DFT results

We ran r2SCAN+rVV10 on bare hexagonal La<sub>2</sub>O<sub>3</sub>(0001) after exchange of 5.8 O/nm², each for 2 Cl (1.20 nm² cell) (remark: a rebuilt layer, which a real surface needn't reach; from a provisional projection) and found that its ⟨ICOHP⟩ of Cl–La bonds for an added Cl atom bound to 4 La with at least one of them over 0.6 Å higher than itself is -1.74 eV and its avg. Cl-La ICOBI bond order (added Cl bonded to 4 La, ≥1 of them over 0.6 Å above it) is 0.26.